DFT results

At the ωB97M-V/SMD//B3LYP-D4 level, the Si-O bond-breaking step in the wet etch of Si(OSiH3)2(CH3)-OSiH3 (cluster model of an organosilicate low-k dielectric) by aqueous HF2⁻ with NH4⁺ (3 further explicit waters, etchant at 1 mol/L, its parts already together, associative path) (remark: this method missed its lab check) shows a Gibbs free energy of association of the separated reactants into the reactant complex at 25 °C of 34.6 kJ/mol, a ΔGIM relative to the sum of the isolated reactants (adduct intermediate, T = 25 °C) of 64.2 kJ/mol and a ΔG of the product complex vs. separated reactants (25 °C) of 36.6 kJ/mol.